Calculated properties

Task: estimate the r2SCAN+rVV10 result for the etch step (*O)SiF3 + FNO(g) → *ONO + SiF4(g) (FNO breaking the last Si-O back bond; once the site has reacted with 2 HF) on α-cristobalite SiO2(101) with 4.9 single silanols per nm² (1.63 nm² cell) (remark: not checked against measurements).
Answer: adsorption energy ΔE_ads of the unreacted species (more negative = more strongly bound) -0.57 eV, overall reaction energy (isolated reactants to isolated products) -0.07 eV, reaction energy from separated reactants to adsorbed products -0.30 eV and desorption energy of the gas-phase product 0.23 eV

Task: estimate the r2SCAN+rVV10 result for the reaction B(CH3)3(g) → B(CH3)2* + CH3* (dissociative adsorption; B(CH3)2 goes to the Si rest atom and CH3 to the Si adatom) at an adatom and the nearest rest atom (bare Si and bare Si) on clean Si(111)-2x2, adatom model (1.54 nm² surface cell) (remark: not checked against measurements).
Answer: E_ads of the unreacted molecule (negative = bound) -0.64 eV and product energy referenced to the separated reactants -1.74 eV

Task: estimate the HSE06-D3(BJ)//r2SCAN+rVV10 result for the reaction N-H* + InCl3 → N-InCl2* + HCl (first ligand exchange) on β-Si3N4(0001) with 6.0 NH2 and 6.0 NH per nm² (1.50 nm² cell) (remark: not checked against measurements).
Answer: binding energy of the reactant to the surface (negative if bound) -2.18 eV, overall reaction energy ΔE (isolated reactants → isolated products) -0.31 eV, overall reaction energy at the most favourable site found (isolated reactants → isolated products) -0.79 eV, reaction energy from isolated reactants to adsorbed products (before desorption) -1.37 eV and gaseous product desorption energy 1.06 eV

Q: What does ωB97M-V//r2SCAN+rVV10 give for the reaction Ge-H* + SiCl4 → Ge-Cl* + SiHCl3 (ligand's swap with surface hydrogen) on 2×1-reconstructed Ge(100) with each dimer atom terminated by one H (1.28 nm² surface cell) (remark: not checked against measurements)?
A: The E_ads of the unreacted molecule (negative = bound) is -0.44 eV, the reaction energy ΔE, separated reactants → separated products is 0.09 eV, the reaction energy from separated reactants to adsorbed products, before desorption is -0.28 eV and the product desorption energy is 0.37 eV.